## SrLaFeO4 (I4mm, #107)
r²SCAN+U results
B0: 151 GPa

## Ba3Ti3O8 (C2/m)
DFT-r2SCAN results
B0: 145 GPa

## tetragonal AgInSe2
DFT-r2SCAN results
B0: 51 GPa
measured: bulk modulus = 42 GPa (chalcopyrite)

## BaFe2O4 (Cmc2_1, #36)
r²SCAN+U results
B0: 73 GPa

## Cd2OTe (I-42d, #122)
DFT-r2SCAN results
B0: 66 GPa

## CaCu2Se2 (P-3m1, #164)
DFT-r2SCAN results
B0: 70 GPa

## chalcopyrite TlCuSe2
DFT-r2SCAN results
B0: 54 GPa

## SrY2F8 (C2/m, #12)
DFT-r2SCAN results
B0: 80 GPa

## Ta5NiRu6 (Immm, #71)
DFT-r2SCAN results
B0: 259 GPa

## Ta3SiC (Cmcm, #63)
DFT-r2SCAN results
B0: 256 GPa

## ScNi5 (F-43m, #216)
DFT-r2SCAN results
B0: 175 GPa

## K2NiF4-type SrLaCoO4 (I4mm, #107)
r²SCAN+U results
B0: 162 GPa

## CuNbO3F (P-1)
DFT-r2SCAN results
B0: 108 GPa

## LaNb2Os2 (I4/mmm)
DFT-PBEsol results
B0: 171 GPa

## Tl2BiSbTe4 (R-3m)
r²SCAN+rVV10 results
B0: 35 GPa

## CuGeAsSe (Pca21)
DFT-r2SCAN results
B0: 69 GPa